First-principles data

[LDA] Al2V2Re2O15 [R-3m]: formation energy from the elements = -2.43 eV/atom
[rev-vdW-DF2] thorium nitride iodide [P4/nmm, #129]: formation energy from the elements = -1.87 eV/atom
[r2SCAN] Sn₅Nb₂ [P1̄, #2]: formation energy from the elements = -0.04 eV/atom
[vdW-DF3-opt2] Ta₂ThO₄N₂ [C2/m, #12]: formation energy from the elements = -2.74 eV/atom